Calculations on Sc3Zr2TaN6 (C2/m) with r2SCAN meta-GGA yield an EFG V$_{zz}$ (Zr) of -0.66 ×10²¹ V/m², an EFG asymmetry parameter η at the Zr site of 0.08, an unsigned quadrupole coupling constant (QCC) of Zr of 2.81 MHz, a frequency of the uppermost Zr NQR line of 0.841 MHz, an EFG V$_{zz}$ (Ta) of -3.10 ×10²¹ V/m² and an EFG asymmetry parameter η at the Ta site of 0.36.

Calculations on NaCa$_3$IrO$_6$ (R-3c) with r2SCAN meta-GGA yield an EFG V$_{zz}$ (Na) of -1.42 ×10²¹ V/m², an EFG asymmetry parameter η at the Na site of 0.23, an unsigned quadrupole coupling constant (QCC) of Na of 3.58 MHz, a frequency of the uppermost Na NQR line of 1.81 MHz, an EFG V$_{zz}$ (Ca) of -2.63 ×10²¹ V/m² and an EFG asymmetry parameter η at the Ca site of 0.46.

With r2SCAN meta-GGA, we obtain for NiRhPtAl (I-4m2) an EFG V$_{zz}$ (Al) of -0.60 ×10²¹ V/m², an EFG asymmetry parameter η at the Al site of 0.00, an unsigned quadrupole coupling constant (QCC) of Al of 2.14 MHz and a frequency of the uppermost Al NQR line of 0.643 MHz.

Calculations on C7H7ClCoN2O4 (C2/c) with r²SCAN+rVV10 yield an EFG V$_{zz}$ (Co) of 10.8 ×10²¹ V/m², an EFG asymmetry parameter η at the Co site of 0.31, an unsigned quadrupole coupling constant (QCC) of Co of 110 MHz, a frequency of the uppermost Co NQR line of 23.3 MHz, an EFG V$_{zz}$ (N) of -4.60 ×10²¹ V/m² and an EFG asymmetry parameter η at the N site of 0.02.

Calculations on Y6CoCl10 (P-1) with r²SCAN+rVV10 yield an EFG V$_{zz}$ (Co) of 10.8 ×10²¹ V/m², an EFG asymmetry parameter η at the Co site of 0.05, an unsigned quadrupole coupling constant (QCC) of Co of 110 MHz and a frequency of the uppermost Co NQR line of 23.5 MHz.

With r2SCAN meta-GGA, we obtain for RhTi4S8 (C2/m) an EFG V$_{zz}$ (Rh) of 2.63 ×10²¹ V/m² and an EFG asymmetry parameter η at the Rh site of 0.77.

With r2SCAN meta-GGA, we obtain for Hf4GaGe7 (I-4m2) an EFG V$_{zz}$ (Ga) of -5.83 ×10²¹ V/m², an EFG asymmetry parameter η at the Ga site of 0.00, an unsigned quadrupole coupling constant (QCC) of Ga of 24.1 MHz and a frequency of the uppermost Ga NQR line of 12.0 MHz.

Calculations on osarsite (OsAsS) (P21/c) with r2SCAN meta-GGA yield an EFG V$_{zz}$ (As) of 27.5 ×10²¹ V/m², an EFG asymmetry parameter η at the As site of 0.10, an unsigned quadrupole coupling constant (QCC) of As of 207 MHz, a frequency of the uppermost As NQR line of 104 MHz, an EFG V$_{zz}$ (S) of -3.62 ×10²¹ V/m² and an EFG asymmetry parameter η at the S site of 0.34.

With r2SCAN meta-GGA, we obtain for CaY3In4 (R-3m) an EFG V$_{zz}$ (Ca) of 0.63 ×10²¹ V/m², an EFG asymmetry parameter η at the Ca site of 0.00, an unsigned quadrupole coupling constant (QCC) of Ca of 0.623 MHz and a frequency of the uppermost Ca NQR line of 0.133 MHz.

Calculations on Pd$_5$Sb (C2/m) with r2SCAN meta-GGA yield an EFG V$_{zz}$ (Sb) of -4.04 ×10²¹ V/m², an EFG asymmetry parameter η at the Sb site of 0.26, an unsigned quadrupole coupling constant (QCC) of Sb of 53.1 MHz and a frequency of the uppermost Sb NQR line of 15.7 MHz.

With r²SCAN+rVV10, we obtain for K$_3$PbS$_3$ (C2/m) an EFG V$_{zz}$ (Pb) of 0.45 ×10²¹ V/m² and an EFG asymmetry parameter η at the Pb site of 0.50.

Calculations on CsTl$_2$Br$_2$Cl (I4/mmm) with r²SCAN+rVV10 yield an EFG V$_{zz}$ (Br) of -2.91 ×10²¹ V/m², an EFG asymmetry parameter η at the Br site of 0.00, an unsigned quadrupole coupling constant (QCC) of Br of 21.7 MHz, a frequency of the uppermost Br NQR line of 10.9 MHz, an EFG V$_{zz}$ (Cl) of 3.14 ×10²¹ V/m² and an EFG asymmetry parameter η at the Cl site of 0.00.

Calculations on TaNi2Te2Se (P21/m) with r²SCAN+rVV10 yield an EFG V$_{zz}$ (Ta) of -12.9 ×10²¹ V/m², an EFG asymmetry parameter η at the Ta site of 0.06, an unsigned quadrupole coupling constant (QCC) of Ta of 988 MHz, a frequency of the uppermost Ta NQR line of 212 MHz, an EFG V$_{zz}$ (Se) of -16.2 ×10²¹ V/m² and an EFG asymmetry parameter η at the Se site of 0.40.

With r2SCAN meta-GGA, we obtain for Ba$_2$PdInO$_6$ (Fm-3m) an EFG V$_{zz}$ (Ba) of 0.00 ×10²¹ V/m², an EFG V$_{zz}$ (Pd) of 0.00 ×10²¹ V/m², an EFG V$_{zz}$ (In) of 0.00 ×10²¹ V/m², an EFG V$_{zz}$ (O) of 14.6 ×10²¹ V/m², an EFG asymmetry parameter η at the O site of 0.00 and an unsigned quadrupole coupling constant (QCC) of O of 9.04 MHz.

With r2SCAN meta-GGA, we obtain for SrTeO$_4$ (C2/c) an EFG V$_{zz}$ (Sr) of -10.7 ×10²¹ V/m², an EFG asymmetry parameter η at the Sr site of 0.33, an unsigned quadrupole coupling constant (QCC) of Sr of 78.6 MHz, a frequency of the uppermost Sr NQR line of 13.0 MHz, an EFG V$_{zz}$ (Te) of -9.54 ×10²¹ V/m² and an EFG asymmetry parameter η at the Te site of 0.58.

Calculations on Y3Ni4In4 (Immm) with r2SCAN meta-GGA yield an EFG V$_{zz}$ (In) of -10.1 ×10²¹ V/m², an EFG asymmetry parameter η at the In site of 0.08, an unsigned quadrupole coupling constant (QCC) of In of 188 MHz and a frequency of the uppermost In NQR line of 31.4 MHz.